DFT results

RPBE run on Mn substituting for Ir at the Σ3 (112)[1-10] symmetric tilt grain boundary in CsCl-type IrAl, one solute atom per 0.88 nm² (remark: not checked against measurements) finished: segregation energy from a substitutional site in bulk IrAl (negative if bound) (most stable site) = 0.50 eV